Simulation summary

compound  symmetry  system  functional  result
Rb2MoO3(SeO3)  No. 62  at 300 K  r2SCAN  median heat-carrier speed in the most thermally conductive direction 1.7 km/s; median τ_ph (heat carriers, highest-κ direction) 0.89 ps
Y3NiAlS7 (yttrium nickel aluminum sulfide)  No. 173  -  r2SCAN  √⟨u²⟩ per Cartesian component for Y at 298 K 0.090 Å; √⟨u²⟩ per Cartesian component for Ni at 298 K 0.091 Å; √⟨u²⟩ per Cartesian component for Al at 298 K 0.087 Å; √⟨u²⟩ per Cartesian component for S at 298 K 0.088 Å